1. perovskite ScVO$_3$: r2SCAN+U net magnetization 0.00 Bohr magnetons per atom
2. orthorhombic magnesium silicon diphosphide (MgSiP$_2$) in Pna2$_1$, (010)-oriented surface, P-terminated, with MgSi beneath: r²SCAN outward relaxation of surface P atoms relative to the slab center 0.22 Å
3. monoclinic Na$_4$MgTeO$_6$ in C2, substitutional N on the O site (NO), site 4c at 0.2 0.65 0.71: r2SCAN with HSE06 band edges transition level ε(0/+1) measured from the VBM 1.36 eV, transition level ε(0/+1) measured down from the CBM 3.24 eV, transition level ε(-1/0) measured from the VBM 3.02 eV, transition level ε(-1/0) measured down from the CBM 1.58 eV
4. tetragonal ordered Mg$_{0.2}$Cd$_{0.8}$S in I$\bar{4}$, interstitial H (H$_{\mathrm{i}}$): DD-RSH-CAM transition level ε(-1/+1) measured from the VBM 2.68 eV, transition level ε(-1/+1) measured down from the CBM 0.58 eV
5. HgRb2SnTe4(1 0 0) in I-42m, #121, top layer 2 Te, then Rb2HgSn, from the bulk band edges: r2SCAN+rVV10 ionization potential 5.40 eV
6. orthorhombic KBaFeO$_3$ in Cmce, (001)-oriented surface, O-terminated, with Ba beneath: r2SCAN+U local moment on the iron atoms nearest the surface 3.62 μ_B
7. cubic EuHg in Pm$\bar{3}$m, (111)-oriented surface, Hg-terminated, with Eu beneath and, on the other side, Eu-terminated, with Hg beneath: r²SCAN mean E$_{surf}$ 0.76 J/m^2, mean direction-averaged surface stress (tensile positive) 0.5 N/m
8. orthorhombic Ta$_3$O$_7$F in Cmmm, (100)-oriented surface, terminated by 2 O, with Ta$_3$O$_3$F beneath, from the bulk band edges: HSE06 conduction band minimum below the vacuum level 4.99 eV